Simulation summary

According to HSE06 hybrid DFT, the Ta4CoSi(101) surface in P4/mcc (5.8 Å film) has an electron work function of 4.25 eV.

According to PBEsol+DMFT, Au substituting for Ru in Ba2RuIrGa6 in Fm-3m (1 in 4) has a max. long-lived d moment (PM state) of 0.074 μ_B and a largest instantaneous d-electron local moment of 1.430 μ_B.